transition state for the insertion reaction Sn(CH$_3$)$_4$ + SiCl$_2$ → Sn(SiCl$_2$CH$_3$)(CH$_3$)$_3$ in the gas phase, on the singlet potential energy surface / ωB97X-D3(BJ) / Sn-C distance (breaking bond): 2.40 Å / Sn-C Mayer bond order (breaking bond): 0.48 / Sn-Si distance (forming bond): 2.70 Å / Sn-Si Mayer bond order (forming bond): 0.47 / Si-C distance (forming bond): 2.22 Å / Si-C Mayer bond order (forming bond): 0.65
gas-phase adduct of Sn(CH$_3$)F$_3$ with HF preceding protonolysis to SnF$_4$ and CH$_4$, S = 0 / ωB97X-D3(BJ) / Sn-C distance (bond that the reaction breaks): 2.09 Å / Sn-C Mayer bond order (bond that the reaction breaks): 1.10 / H-F distance (bond that the reaction breaks): 0.95 Å / H-F Mayer bond order (bond that the reaction breaks): 0.90 / Sn-F distance (bond that the reaction forms): 2.82 Å / Sn-F Mayer bond order (bond that the reaction forms): 0.14
ligand redistribution SnCl$_2$(g) + In(CH$_3$)$_3$(g) → Sn(CH$_3$)Cl(g) + In(CH$_3$)$_2$Cl(g) / ωB97X-D3(BJ) / Sn-C distance (new bond in the first product): 2.16 Å / Sn-C Mayer bond order (new bond in the first product): 1.05 / Hirshfeld charge on the Sn in the first product: 0.42 e / In-Cl distance (new bond in the second product): 2.36 Å / In-Cl Mayer bond order (new bond in the second product): 0.92 / Hirshfeld charge on the In in the second product: 0.62 e